Pt₆AuZn₅ intermetallic (Immm) / r²SCAN / real dielectric function ε1(633 nm) -4.6 / dielectric loss factor ε″ at 633 nm wavelength 17
Ba6Ag5In (Immm) / r²SCAN / real dielectric function ε1(633 nm) 1.2 / dielectric loss factor ε″ at 633 nm wavelength 5.2
Ca₂Pt₄Ga₃ intermetallic (Cmce) / r²SCAN / real dielectric function ε1(633 nm) -7.0 / dielectric loss factor ε″ at 633 nm wavelength 15
Pd₅SnSi (palladium tin silicide) (P4/mmm) / r²SCAN / real dielectric function ε1(633 nm) -7.7 / dielectric loss factor ε″ at 633 nm wavelength 20
CaCd2 (Imma) / r²SCAN / real dielectric function ε1(633 nm) -12 / dielectric loss factor ε″ at 633 nm wavelength 13
CoPtS₄ (cobalt platinum sulfide) (C2/m) / r²SCAN+rVV10 / real dielectric function ε1(633 nm) 11 / dielectric loss factor ε″ at 633 nm wavelength 13
Pd₃Al₂ intermetallic (P6₃/mmc) / r²SCAN / real dielectric function ε1(633 nm) -6.8 / dielectric loss factor ε″ at 633 nm wavelength 22
La₂Rh₅Cu₂Sb (lanthanum rhodium copper antimonide) (P4/mbm) / r²SCAN / real dielectric function ε1(633 nm) 2.5 / dielectric loss factor ε″ at 633 nm wavelength 20